DFT results

Formula	Method	Remark	Result
Mn on W's site beside a vacancy of S in free-standing monolayer 2H-WS2	HSE	-	charge state with the lowest formation energy at midgap E_F 0.00 e; highest accessible stable charge state q 1 e; lowest accessible stable charge state q -1 e
(O_Se)_2 complex on adjacent sites across the thickness of a free-standing 2H-WSe₂ single layer	r2SCAN+rVV10	-	charge state with the lowest formation energy at midgap E_F 0.00 e
K adatom on freestanding monolayer 1T-PtSe₂	dielectric-dependent range-separated hybrid r2SCAN	a charge is only barely stable	charge state with the lowest formation energy at midgap E_F 1 e; highest accessible stable charge state q 1 e; lowest accessible stable charge state q -1 e
free-standing 2H-MoS₂ monolayer with Cr at the S site	HSE	-	charge state with the lowest formation energy at midgap E_F 0.00 e; highest accessible stable charge state q 1 e; lowest accessible stable charge state q -1 e
h-BN (monolayer, free-standing), defect: Sb_B	rev-vdW-DF2	-	charge state with the lowest formation energy at midgap E_F 0.00 e
free-standing 2H-MoSe₂ monolayer with Cl at the Se site	dielectric-dependent range-separated hybrid r2SCAN	-	charge state with the lowest formation energy at midgap E_F 1 e; highest accessible stable charge state q 1 e; lowest accessible stable charge state q -1 e